Calculated properties

P-421c Pd4S(001) on Pnna GeAsSe(001) by r2SCAN+rVV10 => minimum interfacial distance 2.35 Å, interface dipole potential step ΔV 0.04 eV